Calculated properties

formula  space group  case  method  remark  result
AuAg5Zn6(010) surface  Cmmm, no. 65  13.1 Å thick film  r2SCAN  -  average DOS within approximately ±0.2 eV of the Fermi level 0.290 states/eV per atom
TaCo8(101) surface  I4/mmm, no. 139  9.6 Å thick film  r2SCAN  -  average DOS within approximately ±0.2 eV of the Fermi level 0.780 states/eV per atom; spin polarization near E_F -65.71 %; highest spin magnetic moment among all atomic sites 1.970 μB
CaNiSi2  -  (11-20)-oriented film, ≈8-Å-thick layer with the outermost Ca substituted by Ba, indices in the ordered crystal's lattice basis  PBEsol  -  average DOS within approximately ±0.2 eV of the Fermi level 0.484 states/eV per atom
WCrB(100) surface  Immm, no. 71  9.1 Å thick film  HSE06  -  average DOS within approximately ±0.2 eV of the Fermi level 0.357 states/eV per atom
MgNi2Al(110) surface  Fm-3m, no. 225  6.2 Å thick film  r2SCAN  -  average DOS within approximately ±0.2 eV of the Fermi level 0.549 states/eV per atom
CaPd2Au4  I4/mmm  -  rev-vdW-DF2  -  average DOS within approximately ±0.2 eV of the Fermi level 0.373 states/eV per atom
BaAgZn2(11-20) surface  R3m, no. 160  11.2 Å thick film  HISS  -  average DOS within approximately ±0.2 eV of the Fermi level 0.596 states/eV per atom
ErNiAl  P-62m, no. 189  -  HSE06  -  average DOS within approximately ±0.2 eV of the Fermi level 0.585 states/eV per atom; spin polarization near E_F 3.00 %; highest spin magnetic moment among all atomic sites 3.038 μB
MgWRh2  P4/mmm  (110) surface, 6.1 Å film  MS-PBEl  -  average DOS within approximately ±0.2 eV of the Fermi level 0.628 states/eV per atom
Hf2Pt3Pd(110) surface  P4mm, no. 99  7.2 Å thick film  PBEsol  -  average DOS within approximately ±0.2 eV of the Fermi level 0.476 states/eV per atom
Zr2PtGe2  P4/mbm  (100) surface, 13.1 Å film  BEEF-vdW  -  average DOS within approximately ±0.2 eV of the Fermi level 0.568 states/eV per atom
CaPtCuGa2  I-4m2, no. 119  -  LDA  -  average DOS within approximately ±0.2 eV of the Fermi level 0.497 states/eV per atom
TiV(001) surface  P4/nmm, no. 129  12.9 Å thick film  r2SCAN  -  average DOS within approximately ±0.2 eV of the Fermi level 1.513 states/eV per atom
Mg3Sc4Hf(110) surface  P4/mmm, no. 123  11.4 Å thick film  optB88-vdW  -  average DOS within approximately ±0.2 eV of the Fermi level 1.390 states/eV per atom
CoCu4(0001) surface  R-3m, no. 166  10.3 Å thick film  r2SCAN  -  average DOS within approximately ±0.2 eV of the Fermi level 0.399 states/eV per atom; spin polarization near E_F -24.82 %; highest spin magnetic moment among all atomic sites 1.921 μB
TaRu2Fe  Fm-3m  -  PBEsol  -  average DOS within approximately ±0.2 eV of the Fermi level 0.653 states/eV per atom; mean Fermi speed 3.240 10⁵ m/s; spin polarization near E_F -20.36 %; highest spin magnetic moment among all atomic sites 3.131 μB
Hf2NbTe6  C2/m, no. 12  -  LDA  -  average DOS within approximately ±0.2 eV of the Fermi level 0.519 states/eV per atom
MgYPt4Al2(11-20) surface  R-3m, no. 166  10.7 Å thick film  PBEsol  -  average DOS within approximately ±0.2 eV of the Fermi level 0.442 states/eV per atom
SrMgZn2Si2(11-20) surface  P-3m1, no. 164  6.3 Å thick film  r2SCAN  -  average DOS within approximately ±0.2 eV of the Fermi level 0.475 states/eV per atom
FePd2Zn  -  (110)-oriented film, thickness ~8 Å, Ga replacing the outermost Zn atoms  PBEsol  doubtful  average DOS within approximately ±0.2 eV of the Fermi level 0.658 states/eV per atom; spin polarization near E_F -60.18 %
Co3PdNi2  P-6m2, no. 187  -  PBEsol  -  average DOS within approximately ±0.2 eV of the Fermi level 1.034 states/eV per atom; spin polarization near E_F -68.98 %; Voigt–Reuss–Hill shear modulus 96.80 GPa; E_VRH 254.0 GPa; elastic constant C11 366.0 GPa; elastic constant C12 169.7 GPa
Ag  Fm-3m  (311) surface, 15.9 Å film  TM  -  average DOS within approximately ±0.2 eV of the Fermi level 0.287 states/eV per atom
Fe2PdNi6  C2/m, no. 12  -  PBEsol  -  average DOS within approximately ±0.2 eV of the Fermi level 1.032 states/eV per atom; spin polarization near E_F -66.97 %; Voigt–Reuss–Hill shear modulus 95.35 GPa; E_VRH 249.7 GPa; highest spin magnetic moment among all atomic sites 2.836 μB; Voigt-Reuss-Hill Poisson ratio ν_VRH 0.309
AuCu3-type YbIn3(111) surface  -  13.2 Å thick film  r2SCAN  doubtful  average DOS within approximately ±0.2 eV of the Fermi level 1.158 states/eV per atom
Ti2CoZn  P4/mmm, no. 123  -  HISS  -  average DOS within approximately ±0.2 eV of the Fermi level 0.516 states/eV per atom; mean Fermi speed 3.774 10⁵ m/s
Pd2AsTe(010) surface  P21/c, no. 14  12.9 Å thick film  r2SCAN  -  average DOS within approximately ±0.2 eV of the Fermi level 0.468 states/eV per atom
Y2CuAl3  P3m1  (11-20) surface, 8.9 Å film  BEEF-vdW  -  average DOS within approximately ±0.2 eV of the Fermi level 0.745 states/eV per atom
Pd6Ge2S  P-62m, no. 189  -  r2SCAN+SOC  -  average DOS within approximately ±0.2 eV of the Fermi level 0.351 states/eV per atom
Sc3SiSe2(001) surface  Immm, no. 71  11.5 Å thick film  MS-PBEl  -  average DOS within approximately ±0.2 eV of the Fermi level 0.401 states/eV per atom
SrNiCuSi(11-20) surface  P-6m2, no. 187  6.1 Å thick film  HISS  -  average DOS within approximately ±0.2 eV of the Fermi level 0.563 states/eV per atom
Sc4Rh2CoPd(10-10) surface  R-3m, no. 166  3.9 Å thick film  HSE06  -  average DOS within approximately ±0.2 eV of the Fermi level 0.456 states/eV per atom
CoGa2Al6(10-10) surface  P-62m, no. 189  17.8 Å thick film  HSE03  -  average DOS within approximately ±0.2 eV of the Fermi level 0.263 states/eV per atom